Calculated properties

At the DFT-r2SCAN level, the (221) surface plane of CsCl-type TiRe shows a work function Φ of 4.2 eV.
According to r2SCAN+rVV10, Pt2In2Te5 (P2/m) has a mean atomic volume of 32 Å³/atom.
According to r2SCAN+U, Ni3ZrO5 (Pc) has a maximum local moment m_max of 1.67 μ_B, a saturation magnetization of 0.00 T and a min(E_non-FM) − E_FM of -91 meV per magnetic atom.
At the DFT-r2SCAN level, LaYMgO4 (P2_1/c) shows a mean atomic volume of 14 Å³/atom.
At the DFT-r2SCAN level, La3TiBi5 (P6_3/mcm) shows a ρ of 9.26 g/cc, a formation energy with respect to competing phases of -1 meV atom⁻¹, a cohesive energy of 4.04 eV/atom and an electronic density of states at the Fermi level N(E_F) of 0.33 per eV per atom.
According to DFT-r2SCAN, In2SiO5 (Immm) has a mean atomic volume of 12 Å³/atom.
At the DFT-r2SCAN level, Sr3Y2P4 (C2/c) shows a mean atomic volume of 31 Å³/atom.
At the DFT-r2SCAN level, La3InO6 (R3) shows a mean atomic volume of 16 Å³/atom.
At the the learned potential PET-MAD, at its own relaxed structure and not DFT's level, Y2Ge (R-3) shows a MLIP-relaxed volume of 26.19 Å³/atom, a MLIP formation energy (MLIP-relaxed structures) of -0.825 eV/atom and a machine-learned force field energy above the hull of competing phases at MLFF-optimised geometries of 14 meV atom⁻¹.
At the DFT-r2SCAN level, SrCoMnN2 (Pc) shows a ρ of 5.80 g/cc, a formation energy with respect to competing phases of 248 meV atom⁻¹ and a cohesive energy of 4.29 eV/atom.
At the r2SCAN+rVV10 level, ScB3S6 (P-6c2) shows a mean atomic volume of 22 Å³/atom.
At the DFT-r2SCAN level, BaGdO (P4/mmm) shows a maximum local moment m_max of 6.93 μ_B, a saturation magnetization of 0.00 T, a Fermi-level spin polarization magnitude of 21 % and a min(E_non-FM) − E_FM of -21 meV per magnetic atom.
According to r2SCAN+U, Fe3WO6 (Pa-3) has a maximum local moment m_max of 3.37 μ_B, a saturation magnetization of 0.00 T and a min(E_non-FM) − E_FM of -32 meV per magnetic atom.
According to DFT-r2SCAN, TiSi2N4 (P-3m1) has a mean atomic volume of 10 Å³/atom.
At the the learned potential PET-MAD, at its own relaxed structure and not DFT's level, indium monoxide (InO) (I4/mmm) shows a MLIP-relaxed volume of 14.38 Å³/atom, a MLIP formation energy (MLIP-relaxed structures) of -1.436 eV/atom and a machine-learned force field energy above the hull of competing phases at MLFF-optimised geometries of 109 meV atom⁻¹.
At the r2SCAN+rVV10 level, the (121) surface plane of YCrS3 (Pnma) shows an ionisation energy of 5.8 eV.